## Mg4Pd2AgAu in R-3m
DFT (r2SCAN) results
spectral extent of optical hyperbolicity: 0.00 eV
average interband dielectric loss factor ε″ over the 800–2500 nm band: 18

## ZrPdCuSi2 in I-4m2
DFT (r2SCAN) results
optical reflectivity R at 450 nm: 50 %
optical reflectivity R at 550 nm: 51 %
optical reflectivity R at 633 nm: 51 %
optical reflectivity R at 650 nm: 50 %